At the rev-vdW-DF2 on r2SCAN+rVV10 geometries level, the reaction Al-N + CH3OH → Al-OCH3 + H-N of one molecule with one Al-N bond in amorphous AlN (at one 1.9 Å bond picked for a low transition state, with the attacked Al bonded to 4 N, and the leaving N to 5 Al at angles of 85°, 96°, 104° and 133° to the bond) (remark: barely checked against measurements; a learned potential made the glass; other bonds change too; probably about 0.2 eV too low, to judge by coupled cluster on molecules; the search is unsure in glasses with a metal; includes the molecule's move from another atom, where it may react more easily; next to no barrier is left with zero-point energy; the attacked bond doesn't fully break) shows an E$_a$ (from the molecule's lowest state next to the bond) of 0.00 eV.

At the HSE06-D3(BJ)//r2SCAN+rVV10 level, the etch step (*N)2(*NH)Si(OH) + H2O(g) + H2O(g) → (*N)(*NH)Si(OH)2 + *NH + H2O(g) (H2O breaking the Si-N back bond (to *N), with a second H2O as the proton's relay) on β-Si$_3$N$_4$(0001) with a mixed termination of 6.0 NH$_2$ nm⁻² and 6.0 NH nm⁻² (computational cell spanning 1.50 nm² in the surface plane) (remark: r2SCAN+rVV10 missed its lab check on barriers; a lower path may exist) shows an activation energy E$_a$ with respect to the adsorbed reactant state of 2.18 eV, an E$_{TS}$ (relative to separated reactants) of 1.16 eV, a reverse activation energy relative to the adsorbed products of 0.47 eV and an effective barrier (largest energy rise from an earlier to a later state along the pathway, including desorption) of 2.18 eV.

At the HSE06-D3(BJ)//r2SCAN+rVV10 level, the reaction MeOH → OMe* + H* (dissociative adsorption) on uncovered rutile TiO$_2$(110) (cell cross-section 1.15 nm² parallel to the surface) (remark: r2SCAN+rVV10 missed its lab check on barriers; sensitive to the slab's thickness) shows an energy barrier measured from the adsorbed state of 0.21 eV, a TS energy vs. separated reactants of -1.12 eV and an activation energy of the reverse reaction of 0.41 eV.

At the r2SCAN+rVV10 level, the reaction Sn(NMe2)4 → Sn(NMe2)3* + NMe2* (dissociative adsorption) on bare α-quartz SiO2(0001), closed by siloxane bridges (cell cross-section 1.44 nm² parallel to the surface) (remark: this method missed its lab check on barriers; may be largely strain) shows an energy barrier measured from the adsorbed state of 3.42 eV, a TS energy vs. separated reactants of 2.76 eV and an overall energy barrier (largest rise from any state to a later one) of 3.42 eV.